The band of the Hf-Cl stretch of Cl bonded to Hf (one mode per cell) at the reacting site after the step O-HfCl3* + H → O-HfCl2* + HCl (earlier: HfCl4 binds at O-H and loses Cl as HCl) on α-cristobalite SiO2(101) with 4.9 single silanols per nm² (1.6 nm² cell) was studied in GGA-PBEsol (remark: the product may have lower forms), where its ⟨d⟩ of the stretching bonds equals 2.388 Å.